Crystal  Space group  Functional  Square root of the per-axis mean-square displacement (MSD) of Na at 0 K [Å]  Square root of the per-axis mean-square displacement (MSD) of Sc at 0 K [Å]  Square root of the per-axis mean-square displacement (MSD) of Si at 0 K [Å]  Square root of the per-axis mean-square displacement (MSD) of O at 0 K [Å]
NaScSi2O6  C2/c  DFT-r2SCAN  0.068  0.040  0.040  0.056